Simulation summary

HSE06 predicts that hexagonal ZrWSi (P-62m, hexagonal) has a calculated band gap of 0.00 eV.
HSE06 predicts that triclinic Ge4RuP4 (P1, triclinic) (ε_biax = +3% in the (001) plane, all other strains zero) has a calculated band gap of 1.70 eV.
HSE12 gives ScY2AlN4 (R-3m) a calculated band gap of 1.59 eV.
HSE06 predicts that BaLaPd2Ga2 (P-3m1) has a calculated band gap of 0.00 eV.